First-principles data

Crystal	Space group	Method	Result
C14H8AgN3O3	P-1	r2SCAN+rVV10	C44 4.7 GPa; C55 4.7 GPa; C66 9.3 GPa; C14 -0.5 GPa; C15 1.1 GPa; C16 -8.0 GPa
Ca3Ag7Ga2	R-3m	r2SCAN	C11 85.7 GPa; C12 61.0 GPa; C13 51.2 GPa; C33 107 GPa; C44 21.3 GPa; C14 8.2 GPa